First-principles data

Compound	Space group	Case	Theory	Calculated minimum direct band gap [eV]	expt.
scandium(III) oxide	R-3c	pressure: 15 GPa	revPBE	4.598	Sc2O3 (Ia-3) at ambient pressure: band gap = 6.0 eV (approximate)